Calculated properties

formula, system, functional, remark, "average net cation charge from Bader analysis in cation layer 1 from the surface, mean of both surfaces [e]", "average net cation charge from Bader analysis in cation layer 2 from the surface, mean of both surfaces [e]", "average net cation charge from Bader analysis in cation layer 3 from the surface, mean of both surfaces [e]"
free-standing (100) slab of monoclinic (P21/c) HfO2 with 6 cation layers, after adsorption of 2 HCl per 27 Å² on each of the two surfaces, r2SCAN+rVV10, not checked against measurements, 2.62, 2.66, 2.65